{"compound": "a-SiO2 with a surface OH coverage of 4.1 per nm²", "system": "reaction O-H* + Ru(tmm)(CO)3 → O-Ru(CO)3(tmm·H)* (Ru(tmm)(CO)3 = tricarbonyl(trimethylenemethane)ruthenium) at a full inhibitor layer of (dimethylamino)trimethylsilane (bound by SiMe3(NMe2) + H* → SiC3H9* + C2H7N; 2.8 per nm²), less one molecule per cell,, 1.45 nm² surface unit cell, gas-phase pressure of 10 Pa", "method": "transition-state theory on optB88-vdW//r2SCAN+rVV10", "remark": "not checked against measurements; one patch of a glass that a learned potential made; the product can fall back, so it assumes a further step that takes 1 s; the slab has a lower form; with estimated vibrations", "log10 of the net rate per site in s⁻¹ at 150 °C, ignoring competing reactions": -11.5, "log10 of the net rate per site in s⁻¹ at 250 °C, ignoring competing reactions": -11.7, "log10 of the net rate per site in s⁻¹ at 350 °C, ignoring competing reactions": -12.1}
{"compound": "W (110), bare", "system": "reaction Mo(PhEt)2 → C16H19Mo* + H* (by C-H scission; Mo(PhEt)2 = bis(ethylbenzene)molybdenum) at a full inhibitor layer of pyridine (bound by pyridine → C5H4N* + ½ H2; 4.7 per nm²), less one molecule per cell,, 1.48 nm² surface unit cell, gas-phase pressure of 10 Pa", "method": "transition-state theory on r2SCAN+rVV10", "remark": "not checked against measurements; a spectator ligand has slipped on or left its metal; a structure isn't fully relaxed; assumes that the H is carried off; other bonds change too; the inhibitors move aside, over an unknown barrier; with estimated vibrations", "log10 of the net rate per site in s⁻¹ at 150 °C, ignoring competing reactions": 2.0, "log10 of the net rate per site in s⁻¹ at 250 °C, ignoring competing reactions": 1.8, "log10 of the net rate per site in s⁻¹ at 350 °C, ignoring competing reactions": 1.1}
{"compound": "bare TiN(100) slab", "system": "reaction [C4H9O3P]H* + RuO4 → [C4H9O3P]ORuO2(OH)* at a full inhibitor layer of butylphosphonic acid (bound by BuPO3H2 → PC4H10O3* + ½ H2; 5.6 per nm²), 1.78 nm² surface unit cell, gas-phase pressure of 10 Pa", "method": "transition-state theory on r2SCAN+rVV10", "remark": "not checked against measurements; an unconfirmed saddle; its electronic state is in doubt; the adsorbed precursor is ionized, so this holds only at about one per cell; with estimated vibrations", "log10 of the net rate per site in s⁻¹ at 150 °C, ignoring competing reactions": -7.7, "log10 of the net rate per site in s⁻¹ at 250 °C, ignoring competing reactions": -6.4, "log10 of the net rate per site in s⁻¹ at 350 °C, ignoring competing reactions": -5.4}
{"compound": "bare Ru(0001)", "system": "reaction Hf(NO3)4 → HfN4O12* (with its ring open) at a full inhibitor layer of bis(dimethylamino)dimethylsilane (bound by SiMe2(NMe2)2 → SiC6H17N2* + ½ H2; 1.9 per nm²), less one molecule per cell,, 1.57 nm² cell, gas at 10 Pa", "method": "transition-state theory on optB88-vdW//r2SCAN+rVV10", "remark": "not checked against measurements; an upper limit; other bonds change too; with estimated vibrations", "log10 of the net rate per site in s⁻¹ at 150 °C, ignoring competing reactions": 4.1, "log10 of the net rate per site in s⁻¹ at 250 °C, ignoring competing reactions": 4.0, "log10 of the net rate per site in s⁻¹ at 350 °C, ignoring competing reactions": 4.0}
{"compound": "amorphous Si3N4 with 4.3 NH2 and 4.3 NH per nm²", "system": "reaction Ru(chd)(CO)3 → RuC9H8O3(NH2)* (in which the surface's Si-N bond parts, with what it took from the surface in brackets; Ru(chd)(CO)3 = tricarbonyl(1,3-cyclohexadiene)ruthenium) at a full inhibitor layer of acetylacetone (enol) (bound by Hacac + NH2* → C5H7O2* + NH3; 3.4 per nm²), less one molecule per cell,, 1.16 nm² cell, gas at 10 Pa", "method": "transition-state theory on HSE06-D3(BJ)//r2SCAN+rVV10", "remark": "not checked against measurements; a lower path may exist; its edge-sharing tetrahedra may be unusually reactive; one patch of a glass that a learned potential made; the product can fall back, so it assumes a further step that takes 1 s; the slab has a lower form; with estimated vibrations", "log10 of the net rate per site in s⁻¹ at 150 °C, ignoring competing reactions": -21.9, "log10 of the net rate per site in s⁻¹ at 250 °C, ignoring competing reactions": -20.7, "log10 of the net rate per site in s⁻¹ at 350 °C, ignoring competing reactions": -20.0}
{"compound": "amorphous Al2O3 with 7.2 OH per nm²", "system": "reaction [C6H6N]* + Mo(C6H6)2 → [C6H6N]Mo(C6H6)* + C6H6 at a full inhibitor layer of aniline (bound by aniline + OH* → C6H6N* + H2O; 4.5 per nm²), 1.11 nm² cell, gas at 10 Pa", "method": "transition-state theory on r2SCAN+rVV10", "remark": "not checked against measurements; a higher saddle may lie on the way; a structure isn't fully relaxed; from a constrained structure, not a true saddle; one patch of a glass that a learned potential made; the slab has a lower form; with estimated vibrations", "log10 of the net rate per site in s⁻¹ at 150 °C, ignoring competing reactions": -57.3, "log10 of the net rate per site in s⁻¹ at 250 °C, ignoring competing reactions": -46.2, "log10 of the net rate per site in s⁻¹ at 350 °C, ignoring competing reactions": -38.6}
{"compound": "a-HfO2 with a surface OH coverage of 6.7 per nm²", "system": "reaction O-[C5H13O2Si]* + Hf(NMe2)4 → O-Hf(NMe2)3* + [C5H13O2Si]NMe2* (Hf(NMe2)4 = tetrakis(dimethylamido)hafnium) at a full inhibitor layer of trimethoxy(propyl)silane (bound by Si(nPr)(OMe)3 + H* → SiC5H13O2* + CH4O; 2.5 per nm²), 1.19 nm² surface unit cell, gas-phase pressure of 10 Pa", "method": "transition-state theory on r2SCAN+rVV10", "remark": "not checked against measurements; from a constrained structure, not a true saddle; one patch of a glass that a learned potential made; the final products' energy is unknown; with estimated vibrations", "log10 of the net rate per site in s⁻¹ at 150 °C, ignoring competing reactions": -41.9, "log10 of the net rate per site in s⁻¹ at 250 °C, ignoring competing reactions": -35.4, "log10 of the net rate per site in s⁻¹ at 350 °C, ignoring competing reactions": -30.9}
{"compound": "Cu2O(100) with 5.6×10¹⁴ cm⁻² bridging OH (copper native oxide model)", "system": "reaction [C2H3O2]* + Ru(tmm)(CO)3 → [C2H3O2]Ru(tmm)(CO)2* + CO (Ru(tmm)(CO)3 = tricarbonyl(trimethylenemethane)ruthenium) at a full inhibitor layer of acetic acid (bound by AcOH + OH* → C2H3O2* + H2O; 5.6 per nm²), 1.43 nm² surface unit cell, gas-phase pressure of 10 Pa", "method": "transition-state theory on r2SCAN+rVV10", "remark": "not checked against measurements; an unconfirmed saddle; the separated products may be too high; with estimated vibrations", "log10 of the net rate per site in s⁻¹ at 150 °C, ignoring competing reactions": -20.0, "log10 of the net rate per site in s⁻¹ at 250 °C, ignoring competing reactions": -16.4, "log10 of the net rate per site in s⁻¹ at 350 °C, ignoring competing reactions": -14.0}